Computed values

Within PBEsol (partly with r2SCAN force constants) + T-matrix and Boltzmann transport, Ir on Si's site in zinc-blende GeSi (F-43m) (ordered model, charge +1, no free-carrier scattering) (remark: the same calculation in r2SCAN missed its lab check on dopants that give free carriers; from a small supercell, whose images affect the defect strongly; the real, disordered material conducts heat much less well) is found to have a 300 K lattice thermal conductivity at a defect density of 1E17 cm-3 of 107 W/(m·K), a phonon thermal conductivity at 300 K and a defect density of 1 × 10¹⁸ cm⁻³ of 96.3 W/(m·K), a lattice thermal conductivity at 300 K for a defect concentration of 1 × 10¹⁹ cm⁻³ of 71.6 W/(m·K), a κ_latt(300 K) at a defect concentration of 1×10²⁰ cm⁻³ of 35.7 W/(m·K) and a lattice thermal conductivity (LTC) with 1 × 10^21 defects/cm^3 at T = 300 K of 12.0 W/(m·K).
Within r2SCAN on HSE06 geometries, a complex of a Cu interstitial defect and a Sr atom occupying a Hf lattice site in m-HfO2 (charge +2, spin 1/2, about C1 symmetry, nucleus: Sr with 7 O at 2.28 to 2.53 Å, part of the defect, 2.37 Å from the atom with the most spin) is found to have a ⁸⁷Sr quadrupole coupling e²Qq/h of -87.9 MHz and a N↑ − N↓ in the atom's Voronoi cell of 0.018 electrons.
Within r2SCAN+rVV10 with PBEsol's Born charges and ε∞, perovskite CaTiO3 with 1 Zn for Ti and 2 Nb for Ti in 8 formula units (lowest arrangement found, stress-free, space group P1, pseudocubic axes a ≤ b ≤ c, single domain at 0 K and fixed strain) (remark: this method missed its lab check; the cell is polar, so this may be a frozen ferroelectric's response; r2SCAN+rVV10 overestimates undoped CaTiO3's permittivity) is found to have an average total (electronic + ionic) dielectric constant of 171, a static dielectric constant ε0 in the a direction of 165, a static κ along the b axis of 233 and a static relative permittivity along the c axis of 115.
Within r2SCAN+rVV10, the band of the twist of CH2 bonded to two C (mixed with the wag of CH2 bonded to C and Ir; the higher in wavenumber of 2 such; one mode per cell) at the reacting site after the step Ru(EtCp)2 → C14H17Ru* + H* (Ru(EtCp)2 dissociates at a C-H bond of an ethyl's CH3) on bare Ir(111) (1.0 nm² cell) (remark: the product may have lower forms) is found to have a portion of the band attributable to the stated motion of 23 %.